[DFT-r2SCAN] a-InGaZnO4 cooled at a rate of 3 × 10¹² K/s, O atom (bonded to 2 In and 1 Ga; 3.10 Å from the defect) at an O vacancy holding one H (charge -1; as H on metal; the missing O was bonded to 2 In and 2 Zn; nearest metals In at 1.7 Å, Zn at 1.9 Å, In at 2.1 Å, Zn at 2.4 Å and Ga at 3.4 Å) (remark: not checked against measurements; a learned potential made the glass; it may ionize in a larger cell; metals trap two of the electrons, and in HSE06 such forms are almost never as stable as charge +1; without the cell's charged background, about 0.2 eV higher per unit of positive charge; with the core hole its sign may differ): initial-state ΔBE(O 1s) vs. the O mean in the defect-free film = -0.12 eV, O 1s BE shift (initial state only, same atom, defective minus pristine) = -0.18 eV
[DFT-r2SCAN] amorphous In-Ga oxide (In:Ga = 1:1), O atom (bonded to 1 In and 2 Ga; 2.69 Å from the defect) at an O vacancy holding two H (charge 0; as two H on metals; the missing O was bonded to 2 In and 2 Ga; nearest metals Ga at 2.2 Å, Ga at 2.2 Å, In at 2.3 Å, In at 2.8 Å and In at 3.4 Å) (remark: not checked against measurements; a learned potential made the glass; with the core hole its sign may differ): initial-state ΔBE(O 1s) vs. the O mean in the defect-free film = 0.37 eV, O 1s BE shift (initial state only, same atom, defective minus pristine) = 0.29 eV
[DFT-r2SCAN] gallium zinc oxide (amorphous, 2 Ga per 1 Zn), O atom (bonded to 2 Ga and 2 Zn; to 2 Ga and 1 Zn without the defect; 3.26 Å from the defect) at interstitial H (charge +1; as a hydroxyl; nearest metals Ga at 2.3 Å, Zn at 2.6 Å, Zn at 2.6 Å, Ga at 3.0 Å and Zn at 3.3 Å) (remark: not checked against measurements; a learned potential made the glass; without the cell's charged background, about 0.2 eV higher per unit of positive charge; with the core hole its sign may differ): initial-state ΔBE(O 1s) vs. the O mean in the defect-free film = 0.29 eV, O 1s BE shift (initial state only, same atom, defective minus pristine) = 0.33 eV
[DFT-r2SCAN] amorphous In2O3, O atom (bonded to 3 In; 3.33 Å from the defect) at interstitial H (charge -1; as H on metal; nearest metals In at 1.9 Å, In at 2.8 Å, In at 2.8 Å, In at 3.1 Å and In at 3.5 Å) (remark: not checked against measurements; a learned potential made the glass; usually not the lowest form at this charge; without the cell's charged background, about 0.2 eV higher per unit of positive charge; with the core hole its sign may differ): initial-state ΔBE(O 1s) vs. the O mean in the defect-free film = 0.25 eV, O 1s BE shift (initial state only, same atom, defective minus pristine) = 0.04 eV
[DFT-r2SCAN] indium gallium oxide (amorphous, 1 In per 2 Ga), O atom (bonded to 1 In and 2 Ga; 3.56 Å from the defect) at an O vacancy holding two H (charge +2; as one H on metal and a hydroxyl; the missing O was bonded to 2 In and 1 Ga; nearest metals Ga at 1.9 Å, In at 2.3 Å, In at 2.4 Å, In at 3.4 Å and Ga at 3.5 Å) (remark: not checked against measurements; a learned potential made the glass; includes a lasting rearrangement of the glass; without the cell's charged background, about 0.2 eV higher per unit of positive charge; with the core hole its sign may differ): initial-state ΔBE(O 1s) vs. the O mean in the defect-free film = -0.42 eV, O 1s BE shift (initial state only, same atom, defective minus pristine) = -0.35 eV
[DFT-r2SCAN] gallium zinc oxide (amorphous, 5 Ga per 1 Zn), O atom (bonded to 2 Ga and 1 Zn; to 3 Ga and 1 Zn without the defect; 3.84 Å from the defect) at an O vacancy with one H 2.8 Å away (charge -1; as H on metal; the missing O was bonded to 3 Ga; the metals nearest to the vacant site are Ga at 1.5 Å, Ga at 1.6 Å, Ga at 2.3 Å, Ga at 2.9 Å and Ga at 3.1 Å) (remark: not checked against measurements; a learned potential made the glass; metals trap two of the electrons; without the cell's charged background, about 0.2 eV higher per unit of positive charge; with the core hole its sign may differ): initial-state ΔBE(O 1s) vs. the O mean in the defect-free film = -0.14 eV, O 1s BE shift (initial state only, same atom, defective minus pristine) = -0.30 eV
[DFT-r2SCAN] amorphous In-Ga oxide (In:Ga = 1:5), O atom (of a hydroxyl; neighbours Ga at 1.95 Å (which has 5 O), In at 2.20 Å (6 O); H at 0.969 Å; 0.97 Å from the defect) at interstitial H (charge -1; as a hydroxyl; nearest metals Ga at 2.5 Å, In at 2.7 Å, Ga at 2.7 Å, Ga at 2.9 Å and Ga at 2.9 Å) (remark: not checked against measurements; a learned potential made the glass; metals trap two of the electrons, and in HSE06 such forms are almost never as stable as charge +1; without the cell's charged background, about 0.2 eV higher per unit of positive charge; with the core hole its sign may differ): initial-state ΔBE(O 1s) vs. the O mean in the defect-free film = 0.27 eV, O 1s BE shift (initial state only, same atom, defective minus pristine) = 0.70 eV
[DFT-r2SCAN] indium zinc oxide (amorphous, 1 In per 2 Zn), O atom (bonded to 1 In and 3 Zn; 3.66 Å from the defect) at an O vacancy holding one H (charge -1; as H on metal; the missing O was bonded to 3 Zn; nearest metals Zn at 1.7 Å, Zn at 1.7 Å, Zn at 2.8 Å, Zn at 3.1 Å and In at 3.1 Å) (remark: not checked against measurements; a learned potential made the glass; it may ionize in a larger cell; metals trap two of the electrons, and in HSE06 such forms are almost never as stable as charge +1; includes a lasting rearrangement of the glass; without the cell's charged background, about 0.2 eV higher per unit of positive charge; with the core hole its sign may differ): initial-state ΔBE(O 1s) vs. the O mean in the defect-free film = 0.02 eV, O 1s BE shift (initial state only, same atom, defective minus pristine) = -0.29 eV
[DFT-r2SCAN] non-crystalline In–Ga–Zn oxide with [In]:[Ga]:[Zn] = 10:1:1, O atom (bonded to 3 In and 1 Zn; 3.80 Å from the defect) at interstitial H (charge -1; as a hydroxyl; nearest metals In at 2.7 Å, In at 2.8 Å, Zn at 2.9 Å, In at 3.2 Å and In at 3.3 Å) (remark: not checked against measurements; a learned potential made the glass; it may ionize in a larger cell; metals trap two of the electrons, and in HSE06 such forms are almost never as stable as charge +1; without the cell's charged background, about 0.2 eV higher per unit of positive charge; with the core hole its sign may differ): initial-state ΔBE(O 1s) vs. the O mean in the defect-free film = 0.19 eV, O 1s BE shift (initial state only, same atom, defective minus pristine) = -0.11 eV
[DFT-r2SCAN] gallium zinc oxide (amorphous, 1 Ga per 1 Zn), O atom (bonded to 2 Ga and 1 Zn; 3.68 Å from the defect) at interstitial H (charge -1; as a hydroxyl; nearest metals Ga at 2.5 Å, Zn at 2.6 Å, Zn at 2.8 Å, Zn at 2.8 Å and Ga at 3.1 Å) (remark: not checked against measurements; a learned potential made the glass; metals trap two of the electrons; includes a lasting rearrangement of the glass; without the cell's charged background, about 0.2 eV higher per unit of positive charge; with the core hole its sign may differ): initial-state ΔBE(O 1s) vs. the O mean in the defect-free film = 0.32 eV, O 1s BE shift (initial state only, same atom, defective minus pristine) = 0.08 eV
[DFT-r2SCAN] non-crystalline In–Ga–Zn oxide with [In]:[Ga]:[Zn] = 3:1:2, O atom (bonded to 1 In and 4 Zn; 2.88 Å from the defect) at an O vacancy holding two H (charge 0; as two H on metals; the missing O was bonded to 2 In, 1 Ga and 1 Zn; nearest metals In at 2.0 Å, In at 2.2 Å, Ga at 2.3 Å, Zn at 2.8 Å and Ga at 3.3 Å) (remark: not checked against measurements; a learned potential made the glass; includes a lasting rearrangement of the glass; with the core hole its sign may differ): initial-state ΔBE(O 1s) vs. the O mean in the defect-free film = 0.21 eV, O 1s BE shift (initial state only, same atom, defective minus pristine) = 0.28 eV
[DFT-r2SCAN] non-crystalline In–Ga–Zn oxide with [In]:[Ga]:[Zn] = 1:2:1, O atom (bonded to 1 Ga and 2 Zn; to 1 In, 1 Ga and 2 Zn without the defect; 3.47 Å from the defect) at interstitial H (charge -1; as a hydroxyl; nearest metals In at 2.5 Å, Zn at 2.6 Å, In at 2.7 Å, In at 2.7 Å and Zn at 2.8 Å) (remark: not checked against measurements; a learned potential made the glass; it may ionize in a larger cell; metals trap two of the electrons, and in HSE06 such forms are almost never as stable as charge +1; includes a lasting rearrangement of the glass; without the cell's charged background, about 0.2 eV higher per unit of positive charge; with the core hole its sign may differ): initial-state ΔBE(O 1s) vs. the O mean in the defect-free film = -0.42 eV, O 1s BE shift (initial state only, same atom, defective minus pristine) = -0.86 eV
[DFT-r2SCAN] non-crystalline In–Ga–Zn oxide with [In]:[Ga]:[Zn] = 3:1:1, O atom (bonded to 4 In; 2.70 Å from the defect) at interstitial H (charge +1; as a hydroxyl; nearest metals In at 2.4 Å, Zn at 2.6 Å, In at 2.6 Å, In at 2.9 Å and Ga at 3.0 Å) (remark: not checked against measurements; a learned potential made the glass; without the cell's charged background, about 0.2 eV higher per unit of positive charge; with the core hole its sign may differ): initial-state ΔBE(O 1s) vs. the O mean in the defect-free film = 0.23 eV, O 1s BE shift (initial state only, same atom, defective minus pristine) = -0.01 eV
[DFT-r2SCAN] indium zinc oxide (amorphous, 2 In per 1 Zn), O atom (bonded to 3 In and 1 Zn; 3.35 Å from the defect) at an O vacancy (charge 0; the missing O was bonded to 3 In; nearest metals In at 1.7 Å, In at 2.1 Å, In at 3.4 Å, In at 3.6 Å and In at 3.8 Å) (remark: not checked against measurements; a learned potential made the glass; it may ionize in a larger cell; with the core hole its sign may differ): initial-state ΔBE(O 1s) vs. the O mean in the defect-free film = 0.35 eV, O 1s BE shift (initial state only, same atom, defective minus pristine) = -0.05 eV
[DFT-r2SCAN] non-crystalline In–Ga–Zn oxide with [In]:[Ga]:[Zn] = 3:2:1, O atom (bonded to 2 In, 1 Ga and 1 Zn; 3.28 Å from the defect) at an O vacancy holding two H (charge 0; as two H on metals; the missing O was bonded to 2 In and 1 Ga; nearest metals Ga at 2.0 Å, In at 2.0 Å, In at 2.2 Å, Ga at 3.2 Å and Ga at 3.4 Å) (remark: not checked against measurements; a learned potential made the glass; with the core hole its sign may differ): initial-state ΔBE(O 1s) vs. the O mean in the defect-free film = 0.32 eV, O 1s BE shift (initial state only, same atom, defective minus pristine) = -0.01 eV
[DFT-r2SCAN] non-crystalline In–Ga–Zn oxide with [In]:[Ga]:[Zn] = 2:3:1, O atom (bonded to 1 In and 2 Ga; 2.66 Å from the defect) at an O vacancy holding one H (charge +1; as H on metal; the missing O was bonded to 3 In and 1 Ga; nearest metals In at 2.3 Å, In at 2.4 Å, Ga at 2.4 Å, In at 2.5 Å and Ga at 2.8 Å) (remark: not checked against measurements; a learned potential made the glass; without the cell's charged background, about 0.2 eV higher per unit of positive charge; with the core hole its sign may differ): initial-state ΔBE(O 1s) vs. the O mean in the defect-free film = -0.27 eV, O 1s BE shift (initial state only, same atom, defective minus pristine) = 0.00 eV
[DFT-r2SCAN] non-crystalline In–Ga–Zn oxide with [In]:[Ga]:[Zn] = 1:3:6, O atom (bonded to 1 Ga and 3 Zn; to 1 Ga and 2 Zn without the defect; 3.35 Å from the defect) at interstitial H (charge +1; as a hydroxyl; nearest metals Zn at 2.3 Å, Zn at 2.4 Å, Zn at 2.5 Å, Zn at 2.6 Å and In at 2.8 Å) (remark: not checked against measurements; a learned potential made the glass; includes a lasting rearrangement of the glass; without the cell's charged background, about 0.2 eV higher per unit of positive charge; with the core hole its sign may differ): initial-state ΔBE(O 1s) vs. the O mean in the defect-free film = 0.21 eV, O 1s BE shift (initial state only, same atom, defective minus pristine) = 0.53 eV
[DFT-r2SCAN] amorphous In-Ga oxide (In:Ga = 2:1), O atom (bonded to 4 In; 2.62 Å from the defect) at an O vacancy holding one H (charge +1; as H on metal; the missing O was bonded to 4 In; nearest metals In at 2.0 Å, In at 2.3 Å, In at 2.4 Å, In at 2.5 Å and In at 3.3 Å) (remark: not checked against measurements; a learned potential made the glass; includes a lasting rearrangement of the glass; without the cell's charged background, about 0.2 eV higher per unit of positive charge; with the core hole its sign may differ): initial-state ΔBE(O 1s) vs. the O mean in the defect-free film = -0.04 eV, O 1s BE shift (initial state only, same atom, defective minus pristine) = 0.23 eV
[DFT-r2SCAN] indium zinc oxide (amorphous, 1 In per 3 Zn), O atom (bonded to 2 In and 2 Zn; 3.26 Å from the defect) at an O vacancy (charge 0; the missing O was bonded to 2 In and 2 Zn; nearest metals In at 1.5 Å, In at 2.0 Å, Zn at 2.5 Å, Zn at 2.9 Å and Zn at 3.0 Å) (remark: not checked against measurements; a learned potential made the glass; includes a lasting rearrangement of the glass; with the core hole its sign may differ): initial-state ΔBE(O 1s) vs. the O mean in the defect-free film = 0.54 eV, O 1s BE shift (initial state only, same atom, defective minus pristine) = -0.06 eV
[DFT-r2SCAN] non-crystalline In–Ga–Zn oxide with [In]:[Ga]:[Zn] = 2:1:3, O atom (bonded to 3 In and 1 Zn; 3.26 Å from the defect) at an O vacancy holding one H (charge +1; as H on metal; the missing O was bonded to 2 In and 1 Ga; nearest metals In at 2.1 Å, In at 2.3 Å, Ga at 2.7 Å, Zn at 3.0 Å and Ga at 3.2 Å) (remark: not checked against measurements; a learned potential made the glass; includes a lasting rearrangement of the glass; without the cell's charged background, about 0.2 eV higher per unit of positive charge; with the core hole its sign may differ): initial-state ΔBE(O 1s) vs. the O mean in the defect-free film = 0.00 eV, O 1s BE shift (initial state only, same atom, defective minus pristine) = 0.31 eV
[DFT-r2SCAN] amorphous Ga2O3, O atom (bonded to 3 Ga; 2.78 Å from the defect) at an O vacancy (charge 0; the missing O was bonded to 2 Ga; nearest metals Ga at 1.4 Å, Ga at 1.6 Å, Ga at 2.7 Å, Ga at 3.6 Å and Ga at 3.6 Å) (remark: not checked against measurements; a learned potential made the glass; with the core hole its sign may differ): initial-state ΔBE(O 1s) vs. the O mean in the defect-free film = 0.92 eV, O 1s BE shift (initial state only, same atom, defective minus pristine) = 0.13 eV
[DFT-r2SCAN] non-crystalline In–Ga–Zn oxide with [In]:[Ga]:[Zn] = 1:4:1, O atom (bonded to 1 In, 1 Ga and 1 Zn; 3.28 Å from the defect) at an O vacancy (charge +2; the missing O was bonded to 1 In and 2 Ga; nearest metals Ga at 2.6 Å, In at 2.6 Å, Ga at 2.8 Å, Ga at 3.0 Å and Ga at 3.2 Å) (remark: not checked against measurements; a learned potential made the glass; without the cell's charged background, about 0.2 eV higher per unit of positive charge; with the core hole its sign may differ): initial-state ΔBE(O 1s) vs. the O mean in the defect-free film = -0.36 eV, O 1s BE shift (initial state only, same atom, defective minus pristine) = 0.26 eV
[DFT-r2SCAN] amorphous In-Ga-Zn oxide (In:Ga:Zn = 1:1:4), O atom (bonded to 1 In, 1 Ga and 2 Zn; 3.95 Å from the defect) at interstitial H (charge -1; as a hydroxyl; nearest metals Zn at 2.3 Å, Zn at 2.5 Å, Zn at 2.5 Å, Zn at 2.6 Å and Zn at 2.9 Å) (remark: not checked against measurements; a learned potential made the glass; metals trap two of the electrons, and in HSE06 such forms are almost never as stable as charge +1; includes a lasting rearrangement of the glass; without the cell's charged background, about 0.2 eV higher per unit of positive charge; with the core hole its sign may differ): initial-state ΔBE(O 1s) vs. the O mean in the defect-free film = -0.26 eV, O 1s BE shift (initial state only, same atom, defective minus pristine) = -0.18 eV
[DFT-r2SCAN] amorphous In-Ga-Zn oxide (In:Ga:Zn = 5:1:6), O atom (bonded to 2 In and 1 Ga; to 3 In and 1 Ga without the defect; 3.43 Å from the defect) at interstitial H (charge -1; as a hydroxyl; nearest metals Zn at 2.6 Å, In at 2.7 Å, Ga at 2.8 Å, Zn at 2.8 Å and In at 2.8 Å) (remark: not checked against measurements; a learned potential made the glass; it may ionize in a larger cell; metals trap two of the electrons, and in HSE06 such forms are almost never as stable as charge +1; without the cell's charged background, about 0.2 eV higher per unit of positive charge; with the core hole its sign may differ): initial-state ΔBE(O 1s) vs. the O mean in the defect-free film = 0.06 eV, O 1s BE shift (initial state only, same atom, defective minus pristine) = -0.33 eV